C₁₀H₁₂CoN₆O₆ (space group C2/c) | HSE06 | calculated energy band gap: 3.1 eV
C₇H₅NO₅ (space group P1̄) | r2SCAN+rVV10 | energy offset between the first and second valence bands: 0.04 eV
Tl2CeF6 (space group Immm) | r2SCAN | 11 component of the elastic stiffness tensor in Voigt notation: 82.6 GPa | 12 component of the elastic stiffness tensor in Voigt notation: 34.3 GPa | 13 component of the elastic stiffness tensor in Voigt notation: 24.9 GPa | 22 component of the elastic stiffness tensor in Voigt notation: 58.1 GPa | 23 component of the elastic stiffness tensor in Voigt notation: 42.4 GPa | 33 component of the elastic stiffness tensor in Voigt notation: 52.0 GPa
Ba₂In₃Al₄Sn (space group P4̄m2) | r2SCAN | closest In–Al contact distance: 2.74 angstrom | closest Al–Sn contact distance: 2.85 angstrom | closest Ba–In contact distance: 3.69 angstrom